DFT results

monoclinic ZrTi2SnS8 [P2]
functional: rev-vdW-DF2
formation energy per atom: -1.23 eV/atom

PtLi7 [Fm-3m]
functional: LDA
remark: doubtful: the k-mesh, or the interpolation on it, may be too coarse
electronic density of states near the Fermi level (within about 0.2 eV): 0.339 states/eV per atom

orthorhombic Cs4Cu2PSb [Amm2]
functional: r²SCAN
bulk modulus B: 18 GPa

monoclinic C4Cl2F6Te [C2/c]
functional: HSE06+D3(BJ)
calculated E_gap: 4.23 eV

cubic ScMn2 [Fd-3m]
functional: HSE06
remark: doubtful: the cell isn't fully relaxed
calculated E_gap: 0.00 eV

tetragonal Nb5Te4 [I4/m], +3% uniaxial strain along [001], other dimensions held
functional: PBEsol
remark: doubtful
E_strained − E_unstrained: 7.909 meV per atom

rhombohedral Sc3Fe2Ru6Ni [R-3m]
functional: r²SCAN
magnetic moment per atom: 0.48 μB/atom

orthorhombic SrLaCuS3 [Cmcm], -0.8% uniaxial strain along [010]
functional: r²SCAN
mean atomic volume: 23.7 Å³/atom